GW (G0W0@PBE) gives Hf3SiC in Pm-3m an electronic DOS in a window of about ±0.2 eV centered on the Fermi energy of 0.740 states/eV per atom.